Simulation summary

We ran r2SCAN+U on Al₃CrO₆ (C2/m) and found that its volumetric mass density is 3.99 g/cm³ and its energy above the lowest-energy combination of other phases is 117 meV atom⁻¹. We ran r2SCAN on NiOsAl₂ (Fm3̄m) and found that its volumetric mass density is 9.91 g/cm³, its energy above the lowest-energy combination of other phases is 0 meV atom⁻¹, its cohesive energy (E_coh) is 5.56 eV/atom and its density of states at the Fermi level is 0.46 per eV per atom. We ran r2SCAN on KBe₄SbO₇ (P6₃mc) and found that its heat of formation is -2.54 eV/atom. When K₃NbO₂(O₂)₂ (Fmm2) is calculated with r2SCAN+rVV10, the average volume per atom is 16.4 A^3/atom. When BaMgZr₂S₆ (P3̄1m) is calculated with HSE06, the calculated E_g is 2.39 eV. We ran r2SCAN on Ca₅Sb (P6₃/mmc) and found that its calculated E_g is 0.00 eV. When CoO₂ (P6̄2c) is calculated with r2SCAN+U, the largest local moment is 2.83 μ_B, the magnetic polarization J is 0.00 T and the E(lowest non-FM order) − E(FM) is -591 meV per magnetic atom. When SrCuScTe₃ (Cmcm) is calculated with r2SCAN, the net magnetization is 0.00 μB per atom. When KBr₃ (Pnma) is calculated with r2SCAN+rVV10, the heat of formation is -1.04 eV/atom. We ran r2SCAN+U on Na₄FeO₅ (P4/n) and found that its average volume per atom is 12.1 A^3/atom. We ran r2SCAN on MgHg2 (Pnma) and found that its heat of formation is -0.12 eV/atom. As measured, MgHg2 (I4/mmm) has a formation enthalpy of -60.5 kJ/mol (298 K, Knudsen effusion mass spectrometry). We ran the learned potential PET-OMATPES (at r2SCANh's structures) on Cu₂CoO₄ (P1̄) and found that its formation energy predicted by a machine-learning potential is -0.937 eV/atom and its pressure predicted by a machine-learning interatomic potential for the DFT-relaxed cell is 2.4 GPa. We ran r2SCAN on YbZnPb (P6₃mc) and found that its net magnetization is 0.00 μB per atom. We ran HSE06 on BaSrSn (Pnma) and found that its heat of formation is -0.73 eV/atom. When Cu₂BeGeTe₄ (I4̄) is calculated with r2SCAN+rVV10, the average volume per atom is 25.2 A^3/atom. When KGd₂Cl₄F₃ (Cmmm) is calculated with r2SCAN (remark: the magnetic order is undecided), the net magnetization is 0.00 μB per atom. When VMn₂Sb₃ (P6₃/mcm) is calculated with r2SCAN, the largest local moment is 3.95 μ_B, the magnetic polarization J is 0.88 T, the abs(P(E_F)) is 45 % and the E(lowest non-FM order) − E(FM) is 10 meV per magnetic atom. We ran PBE on TaWSi (Pnma) and found that its heat of formation is -0.36 eV/atom. We ran r2SCAN on Li₃Ge₂Si₄N₉ (P1) and found that its heat of formation is -1.02 eV/atom. We ran DD-r2SCANH with spin-orbit coupling on 2H-LiTaS₂ (P6₃/mmc) and found that its calculated E_g is 1.20 eV. We ran r2SCAN+U on Sr₂MnPoO₆ (Fm3̄m) and found that its heat of formation is -2.24 eV/atom. We ran r2SCAN on Li₂MnO₂ (I2₁2₁2₁) and found that its volumetric mass density is 3.34 g/cm³ and its cohesive energy (E_coh) is 4.35 eV/atom. We ran r2SCANh on LuCd₂TaO₆ (C2/m) and found that its net magnetization is 0.00 μB per atom. We ran PBE on HfZrPd (Fmmm) and found that its shear modulus μ is 18 GPa and its elastic modulus (E) is 51 GPa.